Calculated properties

| formula | symmetry | case | functional | remark | result |
|---|---|---|---|---|---|
| Cu5In4Ni3 | #164 | (10-10) slab, 3.7 Å thick layer | r2SCAN+rVV10 | - | DOS within ~0.2 eV of EF 0.351 states/eV per atom |
| Rh2Sn2Sr | #139 | (100) slab, 4.4 Å thick layer | DFT-HSE06 | doubtful | DOS within ~0.2 eV of EF 0.540 states/eV per atom |
| Sc2ZrIn | I-4m2 | (100) surface, 6.5 Å film | DFT-r2SCAN | - | DOS within ~0.2 eV of EF 1.567 states/eV per atom |
| Ge2In4Sr3 | #12 | - | SG4 | - | DOS within ~0.2 eV of EF 0.270 states/eV per atom |
| Se4SnV | #12 | 2D form, 1 layer thick | rVV10 | - | DOS within ~0.2 eV of EF 0.516 states/eV per atom; spin polarization ratio near the Fermi energy 41.88 %; highest spin magnetic moment among all atomic sites 1.148 μB |
| GeNTi2 | #166 | - | DFT-HSE06 | - | DOS within ~0.2 eV of EF 0.444 states/eV per atom; average electron speed at the Fermi level 5.566 10⁵ m/s |
| CN2NbTi2 | #139 | (001) slab, 12.8 Å thick layer | DFT-PBEsol | - | DOS within ~0.2 eV of EF 0.328 states/eV per atom |
| Mn3Sb | - | (111)-oriented film, thickness: approx. 9 Å | DFT-HSE06 | - | DOS within ~0.2 eV of EF 0.425 states/eV per atom; spin polarization ratio near the Fermi energy -41.72 %; highest spin magnetic moment among all atomic sites 3.920 μB |
| AuZr | #129 | (100) slab, 12.3 Å thick layer | r2SCAN+SOC | - | DOS within ~0.2 eV of EF 0.659 states/eV per atom |
| CaZn2Si2 | I4/mmm | - | DFT-r2SCAN | - | DOS within ~0.2 eV of EF 0.171 states/eV per atom |
| Sc3RuAg2 | - | (110) film, about 9 Å thick (on the ordered crystal's own axes), with Cu for the outermost Ag | DFT-r2SCAN | - | DOS within ~0.2 eV of EF 0.795 states/eV per atom |
| Hg2Yb | - | (11-20)-oriented film, about 10 Å thick, with silver in place of the outermost mercury | DFT-r2SCAN | doubtful | DOS within ~0.2 eV of EF 0.443 states/eV per atom |
| In2NZr4 | #141 | (110) slab, 7.8 Å thick layer | DFT-r2SCAN | - | DOS within ~0.2 eV of EF 0.884 states/eV per atom |
| As2IrLa | #166 | (11-20) slab, 6.1 Å thick layer | DFT-r2SCAN | - | DOS within ~0.2 eV of EF 0.607 states/eV per atom |
| Al2PtSiSr | #107 | (100) slab, 6.3 Å thick layer | DFT-HSE06 | doubtful | DOS within ~0.2 eV of EF 0.412 states/eV per atom |
| CGeSi | #119 | (100) slab, 6.6 Å thick layer | DFT-r2SCAN | - | DOS within ~0.2 eV of EF 0.172 states/eV per atom |